Crystal  Symmetry  Functional  ΔH_f [eV atom⁻¹]
orthorhombic SrTcO3  -  HSE06  -2.28
Al1 Au3 Cu3 Ga2  #189  r²SCAN  -0.10
In1 Li3 N2  #72  r²SCAN  -0.32
Li1 Mg1 O6 Sb1 Ti1  #146  r²SCAN  -2.52
Mg1 P2  #92  r²SCAN  -0.48
Al1 Cu1 I4  #218  r2SCAN+rVV10  -0.53
Ge1 Pt8  #162  r²SCAN  -0.07
In1 Se2 Ta1  #187  r2SCAN+rVV10  -0.75
C14 Cs2 Te3  #2  r2SCAN+rVV10  -0.19
Pt2 Sb1 Te3  #164  r²SCAN  -0.41
As2 Cd1 Th1  #156  r2SCAN+rVV10  -0.85
Co7 Mo8 O48 Pd1 Sr16  #2  r2SCAN+U  -2.47